Calculated properties

Compound, Space group, Method, Result
C24H30B2N2O2, P-1, r2SCAN+rVV10, C45 -0.3 GPa; C46 1.0 GPa; C56 -0.2 GPa
C12H8ClFN4O7, P-1, r2SCAN+rVV10, shortest H–N distance 1.02 Å; shortest C–H distance 1.08 Å; shortest O–N distance 1.23 Å; shortest C–O distance 1.26 Å; shortest C–F distance 1.34 Å; minimum C–C interatomic distance 1.38 Å
MgNiPdIn, F-43m, DFT-r2SCAN, interband contribution to ε2 at 3 eV 8.9; interband contribution to ε2 at 5 eV 6.8
Ag2In2SeTe3, C2, DFT-HSE06, theoretical electronic band gap 0.95 eV